Computed values

According to DFT-HSE06, Ca on Al's site next to Ga on Al's site in wurtzite AlN (P63mc) (charge 0, spin 1/2, about C1 symmetry, nucleus: Ca with 5 N at 2.18 to 2.92 Å, part of the defect, 2.22 Å from the atom with the most spin) (remark: the isotropic part lacks core polarization) has a principal ⁴³Ca hyperfine value (smallest in size) of -5.89 MHz, a principal ⁴³Ca hyperfine value (middle in size) of -6.01 MHz and a principal ⁴³Ca hyperfine value (largest in size) of -29.9 MHz.